Simulation summary

With ωB97M-V/SMD//B3LYP-D4, we obtain for Si-Ge bond breaking by OH⁻(aq) in SiGe modeled as a SiH2(GeH3)-GeH3 cluster (1 further explicit water, etchant at 1 mol/L, associative path) (remark: this method missed its lab check; with so few waters the separated reactants lie too high, so the etchant seems too reactive) an electronic energy of the product complex relative to the separated reactants of -107.3 kJ/mol. With ωB97M-V/SMD//B3LYP-D4, we obtain for the aqueous cleavage of the Si-N bond of Si(OSiH3)3-NHSiH3 (a cluster model of silicon oxynitride) by H2F3⁻ (3 further explicit waters, etchant at 1 mol/L, associative path) (remark: this method missed its lab check) an electronic energy of the product complex relative to the separated reactants of -116.2 kJ/mol. With ωB97M-V/SMD//B3LYP-D4, we obtain for the aqueous cleavage of the Si-B bond of SiF3-BH3⁻ (a cluster model of boron-doped silicon) by F⁻ (3 extra explicit H2O, [etchant] = 1 M, associative pathway) (remark: this method missed its lab check; continuum solvation is poor at so high a charge) an electronic energy of the product complex relative to the separated reactants of -135.8 kJ/mol. Calculations on the wet-etch step in which aqueous F⁻ breaks the Ti-O bond of the TiO2 cluster model Ti(OH)2F-OTi(OH)3 (pathway with the entering group first bound to the metal, at 1 M etchant with 3 more explicit waters) with ωB97M-V/SMD//B3LYP-D4 (remark: this method missed its lab check; includes the metal's uptake of water; the metal may hold too few waters; forms with a further bridge, which can be much lower, were left out) yield an electronic energy of the product complex relative to the separated reactants of -93.1 kJ/mol.